formula & space group & method & remark & top optical phonon [cm-1] \\
\hline
Cs2 Nb2 S1 Se4 Te1 & No. 1 & GGA-PBEsol & without LO-TO splitting & 399 \\